As2 Cs1 H1 O6 (I-4); HSE06; computed band gap: 5.49 eV